First-principles data

formula & symmetry & system & theory & remark & result \\
\hline
m-zirconia & - & substitutional La impurity at the Zr site neighboring a substitutional Mg impurity at the Zr site & HSE06 hybrid DFT & the host may rearrange around La_Zr–Mg_Zr(0) & net spin magnetic moment m$_{s}$ at defect charge 0 1 μ_B \\
monoclinic HfO2 & P21/c & Zr on Hf's site next to Zr on Hf's site & HSE06 hybrid DFT & - & net spin magnetic moment m$_{s}$ at defect charge 0 0 μ_B; net spin magnetic moment m$_{s}$ at defect charge -1 1 μ_B \\
InGaZnO4 & P2/m & Li on Zn's site next to interstitial F, an ordered alloy & HSE06 hybrid DFT & Li_Zn–F_i(0) can rearrange into a lower defect; Li_Zn–F_i can rearrange into a lower defect & net spin magnetic moment m$_{s}$ at defect charge 0 2 μ_B \\
diamond cubic Si & Fd-3m & Se on Si's site next to Te on Si's site & HSE06 hybrid DFT & - & net spin magnetic moment m$_{s}$ at defect charge +2 0 μ_B; net spin magnetic moment m$_{s}$ at defect charge +1 1 μ_B; net spin magnetic moment m$_{s}$ at defect charge 0 0 μ_B \\